Compound & Space group & System & Theory & Shortest bond length of As at the dislocation core in the +1 charge state [Å] & Loewdin partial charge of the arsenic atom at the dislocation core, for overall defect charge +1 [e] & Separation between the most favourable binding site and the centre of the dislocation core in charge state +1 [Å] & Excess Voronoi volume, in the undecorated dislocation core, of the lowest-energy site for defect charge +1 [%] \\
\hline
Si & Fd-3m, #227 & substitutional As on the Si site at a perfect 60° dislocation, Burgers vector 1/2⟨110⟩, line along ⟨110⟩, glide plane (111), core structure: glide set, with a 5/7 ring and its core atoms paired along the line, one defect per 15.4 Å of line & r²SCAN & 2.36 & -0.01 & 2.8 & -0.3 \\